DFT results

Compound & Case & Method & Remark & Effective coordination number in cation layer 1 (counted from the surface, mean of both faces) & Effective coordination number in cation layer 2 (counted from the surface, mean of both faces) & Effective coordination number in cation layer 3 (counted from the surface, mean of both faces) \\
\hline
isolated slab with 5 metal-atom layers built from bulk non-polar Pbcn HfO$_{2}$ in the (011) orientation & indexed on a 4.9 × 5.7 × 5.2 Å cell, bare & r2SCAN+rVV10 & not checked against measurements; it may have no barrier to the lower form; only metastable & 4.3 & 5.5 & 5.8 \\